First-principles data

## CuTa$_2$GeSi$_2$As [P4/nmm, #129]
r²SCAN results
crystallographic density D$_x$: 9.80 g/cm^3
E$_{coh}$ per atom: 5.51 eV/atom
electronic density of states at the Fermi level N(E$_F$): 0.23 per eV per atom